Simulation summary

| formula | case | functional | remark | infrared intensity (per cell, field normal to the surface) [km/mol] |
|---|---|---|---|---|
| bare (111)-oriented Ir | band of the bend of CH bonded to two C and Ir (the 5th highest in wavenumber of 5 such; 3 modes per cell) at the reacting site after the step RuCp2 → Ru(C5H5)* + C5H5*, slab model with a cell area of 1.0 nm² | DFT (PBEsol) | not checked against measurements; the product may have lower forms | 2.2 |
| bare (110)-oriented Mo | band of the symmetric Co-C stretch of CH bonded to two C and Co (one mode per cell) at the reacting site after the step CoCp(CO)2 → Co(C5H5)(CO)* + CO*, slab model with a cell area of 1.1 nm² | r2SCAN+rVV10 | not checked against measurements; the product may have lower forms | 0.8 |
| a-InGaZnO4 (6.9 OH/nm²) | band of the bend of OH bonded to Mo (mixed with the torsion of OH bonded to Mo; one mode per cell) at the reacting site after the step O-MoO2Cl* + H2O → O-MoO2(OH)* + HCl (earlier: MoO2Cl2 binds at O-H and loses Cl as HCl), slab model with a cell area of 1.2 nm² | rev-vdW-DF2 | not checked against measurements; one small patch, and a learned potential made the glass; the product may have lower forms | 15 |
| AlN(10-10) fully covered with Al–NH2 and N–H groups (one adsorbate per top-layer Al or N) | band of the scissor of NH2 bonded to Hf (2 modes per cell) at the reacting site after the step N-H* + N-Hf(NH2)3* → (N)2Hf(NH2)2* + NH3 (earlier: HfCl4 binds at N-H and loses Cl as HCl, then NH3 replaces the grafted group's Cl with NH2, releasing HCl (three times)), slab model with a cell area of 0.9 nm² | rev-vdW-DF2 | not checked against measurements; the product may have lower forms | 28 |
| bare Ru(0001) | band of the bend of CH bonded to two C and Ru (mixed with the C-C stretch of CH bonded to two C and Ru; the highest in wavenumber of 6 such; 2 modes per cell) at the reacting site before the step C5H5* → C5H4* + H* (earlier: Cp is adsorbed alone), 1.0 nm² cell | r2SCAN+rVV10 | not checked against measurements | 0.0 |
| α-cristobalite SiO2(101) with 4.9 single silanols per nm² | band of the Hf-O stretch of OH bonded to Hf (one mode per cell) at the reacting site after the step Hf-O-H* + AlMe3 → Hf-O-AlMe2* + CH4 (earlier: HfCl4 binds at O-H and loses Cl as HCl, then H2O replaces the grafted group's Cl with OH, releasing HCl (three times)), 1.6 nm² cell | DFT (PBEsol) | not checked against measurements; the product may have lower forms; less sure, as it couples to atoms that were held | 0.0 |
| hydroxylated (001) surface of monoclinic HfO2 with 7.6 bridging OH groups per nm² | band of the bend of OH bonded to two Hf (the highest in wavenumber of 3 such; one mode per cell) at the reacting site after the step O-H* + O-MoO2Cl* → (O)2MoO2* + HCl (earlier: MoO2Cl2 binds at O-H and loses Cl as HCl), slab model with a cell area of 1.1 nm² | rev-vdW-DF2 | not checked against measurements; the product may have lower forms | 0.1 |
| β-Si3N4(0001) surface terminated with 6.0 NH2 and 6.0 NH per nm² | band of the O-C stretch of CH3 bonded to O (2 modes per cell) at the reacting site after the step N-H* + Si(nPr)(OMe)3 → N-Si(nPr)(OMe)2* + MeOH, slab model with a cell area of 1.5 nm² | rev-vdW-DF2 | not checked against measurements; the product may have lower forms | 29 |
| otherwise clean Si(001)-2×1, with its top layer of Ge | band of the wag of SiH2 bonded to two Ge (one mode per cell) at the reacting site before the step SiH2* → SiH* + H* (bridging neighbouring atoms of two dimers in one row (Ge and Ge)), slab model with a cell area of 2.4 nm² | DFT (PBEsol) | not checked against measurements | 0.2 |
| otherwise H-terminated Ge(110) | band of the antisymmetric P-H stretch of PH2 bonded to Ge (one mode per cell) at the reacting site after the step PH3(g) → PH2* + H* (at two bonded surface atoms (bare Ge and bare Ge)), slab model with a cell area of 1.4 nm² | r2SCAN+rVV10 | not checked against measurements; the product may have lower forms | 0.2 |
| bare hexagonal La2O3(0001) | band of the symmetric Mo-O stretch of O bonded to La and Mo (one mode per cell) at the reacting site after the step MoO2Cl2 → MoO2Cl* + Cl*, 1.2 nm² cell | r2SCAN+rVV10 | not checked against measurements; the product may have lower forms | 69 |
| GaN(10-10) fully covered with Ga–NH2 and N–H groups (one adsorbate per top-layer Ga or N) | band of the N-H stretch of weakly hydrogen-bonded NH bonded to three Ga (one mode per cell) at the reacting site before the step N-H* + SiMe3(NMe2) → N-SiMe3* + HNMe2, slab model with a cell area of 1.0 nm² | rev-vdW-DF2 | not checked against measurements | 9.8 |